DFT results

Within r²SCAN, AgAl4Co2Cu in C222, No. 21 is found to have an average distance between Ag and its 8 nearest neighbours of 2.552 Å.
Within r²SCAN, SrCd6ZnAg3 in Amm2 is found to have an average distance between Ag and its 8 nearest neighbours of 2.869 Å.
AgPb8Pd in C222, No. 21 was studied in r²SCAN, where its average distance between Ag and its 8 nearest neighbours equals 3.019 Å.
AgAuSn8 in C222 was studied in r²SCAN, where its average distance between Ag and its 8 nearest neighbours equals 2.911 Å.